DFT results

According to PBE+D3(BJ), ordered Mg0.5Zn0.5O (11-20) in P3m1 (9.8 Å film) (remark: doubtful: it includes the strain energy of another functional's geometry) has a surface energy of 1.47 J/m².
At the GGA-PBE level, the (100) surface of Na3Ag2Cl5 in C2/m (22.9 Å film) shows a surface energy of 0.37 J/m².
At the GGA-PBEsol level, the (110) surface of CrCo in P4/mmm (6.9 Å film) (remark: doubtful) shows a surface energy of 3.65 J/m².
According to vdW-DF, Co3Mn (110) in Pmmm (8.1 Å film) (remark: doubtful: it includes the strain energy of another functional's geometry) has a surface energy of 1.97 J/m².
At the LDA level, the (100) surface of Au2Cu2InSn in I4mm (8.0 Å film) (remark: doubtful: it includes the strain energy of another functional's geometry) shows a surface energy of 1.14 J/m².
According to LDA, CdHf2 (001) in I4/mmm (13.7 Å film) (remark: doubtful: it includes the strain energy of another functional's geometry) has a surface energy of 2.73 J/m².
According to rSCAN, BiZnK (100) in P4/nmm (9.4 Å film) (remark: doubtful: it includes the strain energy of another functional's geometry) has a surface energy of 0.27 J/m².
At the WC level, the (11-20) surface of PtAu in P-6m2 (12.5 Å film) (remark: doubtful: it includes the strain energy of another functional's geometry) shows a surface energy of 1.59 J/m².
According to GGA-PBE, PdYGe (110) in F-43m (6.8 Å film) has a surface energy of 1.07 J/m².
At the LDA level, IrSi2 (111) in Fm-3m (13.1 Å film) (remark: doubtful: it includes the strain energy of another functional's geometry) shows a surface energy of 1.31 J/m².
According to SevenNet-l3i5 (machine-learned potential), Al2GaPAs2 (11-20) in P3m1 (4.0 Å film) has a surface energy of 0.58 J/m².
According to r²SCAN, hcp osmium (10-11) (12.5 Å film) has a surface energy of 3.77 J/m².